Simulation summary

Li2RhGa (F-43m), -2.4% equibiaxial strain in (001) | LDA | mean density of states in a window of roughly ±0.2 eV centred on EF: 0.328 states/eV per atom | avg. Fermi velocity vF: 7.587 10⁵ m/s
CrWN2 (Pmm2) | WC | mean density of states in a window of roughly ±0.2 eV centred on EF: 0.632 states/eV per atom | avg. Fermi velocity vF: 3.320 10⁵ m/s
Zr2PtIr3Si4 (P-4m2) | r2SCAN | mean density of states in a window of roughly ±0.2 eV centred on EF: 0.312 states/eV per atom | VRH shear modulus G: 62.97 GPa | VRH Young's modulus: 172.5 GPa | C11: 285.5 GPa | C12: 165.9 GPa | C13: 202.6 GPa
Ti3Si (Pm-3n), keeping the V3Si lattice | PBEsol+SOC | mean density of states in a window of roughly ±0.2 eV centred on EF: 1.102 states/eV per atom